DFT results

We ran DFT-r2SCAN on scheelite-type LiBiF4 (remark: without LO-TO splitting) and found that its highest phonon wavenumber at q = 0 (without LO–TO splitting) is 448 1/cm.
We ran HSE06 with spin-orbit coupling where it matters, at 300 K on NaSbSe2 [P3112, trigonal] (carriers: both) and found that its electron density-of-states effective mass (HSE06) is 0.78 m0 and its hole density-of-states effective mass (HSE06) is 3.43 m0.
We ran DFT-HSE06 on Cs2Zn3SnTe6 [C2/c] and found that its theoretical Eg^dir is 1.05 eV.
We ran DFT-r2SCAN on W3IrB3 [Cmcm, orthorhombic] and found that its G is 178 GPa and its elastic modulus (E) is 457 GPa.